cubic Y2O3 (Ia-3), Mn on Y's site, on the Y site with 6 O neighbours at a mean 2.28 Å, net spin 4 μB at charge 0 and 5 μB at charge -1 | HSE06 (remark: the carrier changes its orbital on the way; the host also self-traps holes; from an extrapolated curve; such barriers missed their lab check, and real ones can be far lower) | classical hole capture barrier at charge -1 from the configuration coordinate diagram: 0.14 eV
InGaZnO4 (IGZO) (P2/m), vacancy–Sn complex (VZn–SnGa), cation-ordered structure, total magnetic moment 1 μB for q = +2 and 0 μB for q = +1 | DD-r2SCAN (remark: one charge is never the lowest (negative U); such barriers missed their lab check, and real ones can be far lower) | classical barrier for electron capture at charge state +2 (configuration-coordinate diagram): 0.11 eV | ΔEb for e⁻ capture (Marcus), initial charge state +2: 0.13 eV | ΔEb for h⁺ capture (Marcus), initial charge state +1: 0.00 eV
quartz-type germanium oxide, missing Ge atom (VGe), total spin moment of 1 μB in the -3 charge state and 0 μB in the -4 charge state | HSE06 (remark: one charge is never the lowest (negative U); an unsure charge correction; the carrier changes its orbital on the way; one vibration describes it poorly; such barriers missed their lab check, and real ones can be far lower) | classical barrier for electron capture at charge state -3 (configuration-coordinate diagram): 0.01 eV
4H-silicon carbide (P6_3mc), C–Sc complex (C_i–Sc_Si), k configuration on the Si sublattice, M(q = +3) = 0 μ_B, M(q = +2) = 1 μ_B | r2SCAN (remark: the same atoms are lower as another defect; one charge is never the lowest (negative U); an unsure charge correction; one charge would lose its carrier to a band; such barriers missed their lab check, and real ones can be far lower) | classical hole capture barrier at charge +2 from the configuration coordinate diagram: 0.16 eV | ΔEb for h⁺ capture (Marcus), initial charge state +2: 0.16 eV
monoclinic HfO2 (P21/c), F on O's site next to Ti on Hf's site, on the O site with 3 Hf neighbours at a mean 2.08 Å, net spin 0 μB at charge +1 and 1 μB at charge 0, in a metastable form at charge 0 | HISS (remark: such barriers missed their lab check, and real ones can be far lower) | classical barrier for electron capture at charge state +1 (configuration-coordinate diagram): 0.70 eV | ΔEb for e⁻ capture (Marcus), initial charge state +1: 0.73 eV
diamond cubic Si (Fd-3m), Bi on Si's site next to Sb on Si's site, net spin 0 μB at charge +2 and 1 μB at charge +1 | HSE06 (remark: the pair isn't bound at some charges; from an extrapolated curve; such barriers missed their lab check, and real ones can be far lower) | classical hole capture barrier at charge +1 from the configuration coordinate diagram: 1.45 eV
low quartz (silicon dioxide), H–P complex (H_i–P_Si), total spin moment of 0 μB in the +2 charge state and 1 μB in the +1 charge state | DD-r2SCAN (remark: it has rearranged away from the named sites; one charge is never the lowest (negative U); the pair isn't bound at some charges; the carrier changes its orbital on the way; one vibration describes it poorly; from an extrapolated curve; such barriers missed their lab check, and real ones can be far lower) | classical barrier for electron capture at charge state +2 (configuration-coordinate diagram): 0.03 eV | ΔEb for e⁻ capture (Marcus), initial charge state +2: 0.00 eV | ΔEb for h⁺ capture (Marcus), initial charge state +1: 0.01 eV
cubic diamond (carbon), substitutional Zr dopant (ZrC), total spin moment of 1 μB in the +1 charge state and 0 μB in the 0 charge state | DD-r2SCAN (remark: from an extrapolated curve; such barriers missed their lab check, and real ones can be far lower) | classical hole capture barrier at charge 0 from the configuration coordinate diagram: 0.13 eV
GaP (gallium(III) phosphide), native Ga interstitial (Ga_i), total spin moment of 0 μB in the +3 charge state and 1 μB in the +2 charge state | r2SCAN (remark: one charge would lose its carrier to a band; such barriers missed their lab check, and real ones can be far lower) | classical hole capture barrier at charge +2 from the configuration coordinate diagram: 0.05 eV | ΔEb for h⁺ capture (Marcus), initial charge state +2: 0.05 eV
HfZrO4 (HZO) (Pc), Fe-on-Hf substitution (FeHf), total spin moment of 6 μB in the 0 charge state and 5 μB in the -1 charge state | r2SCAN (remark: the same atoms are lower as another defect; the spin is unsure; the host also self-traps holes; from an extrapolated curve; such barriers missed their lab check, and real ones can be far lower) | classical hole capture barrier at charge -1 from the configuration coordinate diagram: 0.10 eV | ΔEb for h⁺ capture (Marcus), initial charge state -1: 0.12 eV
GaN (gallium(III) nitride), P–Ca complex (PN–CaGa), net spin moment: 0 μB for charge +3, 1 μB for charge +2, metastable defect configuration for charge +3 | r2SCAN (remark: it has rearranged away from the named sites; one charge is never the lowest (negative U); the same atoms are lower as another defect; one charge would lose its carrier to a band; from an extrapolated curve; such barriers missed their lab check, and real ones can be far lower) | classical barrier for electron capture at charge state +3 (configuration-coordinate diagram): 2.18 eV
monoclinic zirconium oxide, Au-on-Zr substitution (AuZr), net spin moment: 1 μB for charge -2, 0 μB for charge -3, metastable defect configuration for charge -3 | HISS (remark: such barriers missed their lab check, and real ones can be far lower) | classical barrier for electron capture at charge state -2 (configuration-coordinate diagram): 0.03 eV | ΔEb for e⁻ capture (Marcus), initial charge state -2: 0.01 eV
sapphire (aluminium oxide), Zn-on-Al substitution (ZnAl), total spin moment of 2 μB in the +1 charge state and 1 μB in the 0 charge state | r2SCAN (remark: the carrier changes its orbital on the way; a real capture probably passes through an excited state; such barriers missed their lab check, and real ones can be far lower) | classical hole capture barrier at charge 0 from the configuration coordinate diagram: 0.05 eV | ΔEb for h⁺ capture (Marcus), initial charge state 0: 0.05 eV
AlN (aluminum nitride), H–Sc complex (H_i–Sc_Al), net spin moment: 0 μB for charge +1, 1 μB for charge 0, metastable defect configuration for charge +1 | HISS (remark: one charge is never the lowest (negative U); one vibration describes it poorly; such barriers missed their lab check, and real ones can be far lower) | classical hole capture barrier at charge 0 from the configuration coordinate diagram: 0.08 eV
InP (indium(III) phosphide), Ti-on-In substitution (TiIn), total spin moment of 0 μB in the +1 charge state and 1 μB in the 0 charge state | HISS (remark: such barriers missed their lab check, and real ones can be far lower) | classical barrier for electron capture at charge state +1 (configuration-coordinate diagram): 1.43 eV | ΔEb for e⁻ capture (Marcus), initial charge state +1: 1.22 eV | classical hole capture barrier at charge 0 from the configuration coordinate diagram: 0.02 eV | ΔEb for h⁺ capture (Marcus), initial charge state 0: 0.01 eV
anatase (titania), Fe-on-Ti substitution (FeTi), total spin moment of 5 μB in the -1 charge state and 4 μB in the -2 charge state | r2SCAN (remark: one charge would lose its carrier to a band; depends on the cell's size; such barriers missed their lab check, and real ones can be far lower) | classical barrier for electron capture at charge state -1 (configuration-coordinate diagram): 0.20 eV | ΔEb for e⁻ capture (Marcus), initial charge state -1: 0.20 eV
h-boron nitride, interstitial H (H_i), total spin moment of 1 μB in the 0 charge state and 0 μB in the -1 charge state | HISS (remark: one charge is never the lowest (negative U); such barriers missed their lab check, and real ones can be far lower) | classical barrier for electron capture at charge state 0 (configuration-coordinate diagram): 0.67 eV | ΔEb for e⁻ capture (Marcus), initial charge state 0: 1.05 eV
β-Si3N4 (P63/m), P on Si's site next to P on Si's site, net spin 1 μB at charge +1 and 0 μB at charge 0, in a metastable form at charge +1 | DD-r2SCAN (remark: it has rearranged away from the named sites; one charge is never the lowest (negative U); from an extrapolated curve; such barriers missed their lab check, and real ones can be far lower) | classical barrier for electron capture at charge state +1 (configuration-coordinate diagram): 1.42 eV | classical hole capture barrier at charge 0 from the configuration coordinate diagram: 0.30 eV